Within B3LYP+D3(BJ)-ATM, Y₃AlN₄ (R3̄m, No. 166) is found to have a theoretical minimum direct energy gap of 2.689 eV.
Within HSE06@PBE, PbZn3Se2Te2 (Cm) (-2.4% biaxial strain in the (010) plane) is found to have a theoretical energy band gap of 1.42 eV.